Calculated properties

[DFT (r2SCAN)] YCu₃O₄ in Pm3̄n: net moment = 0.0 μB per atom
[DD-RSH-CAM] zeta-diniobium pentoxide, Nb-site In (InNb) (remark: further charges may be stable): transition level above valence band (0/-1) = 1.24 eV, transition level below conduction band (0/-1) = 3.66 eV, transition level above valence band (-1/-2) = 2.20 eV, transition level below conduction band (-1/-2) = 2.71 eV